{"formula": "B3P2Sb", "sg": "Imm2, no. 44", "xc": "DSH+SOC", "computed bandgap energy [eV]": 1.14}
{"formula": "scheelite calcium wolframate", "xc": "HISS", "computed bandgap energy [eV]": 6.49}
{"formula": "LaNiGe2Sn", "sg": "I4mm", "xc": "LDA", "computed bandgap energy [eV]": 0.00}
{"formula": "MgZnSe2", "sg": "P-4m2, no. 115", "xc": "HSE06", "computed bandgap energy [eV]": 2.92}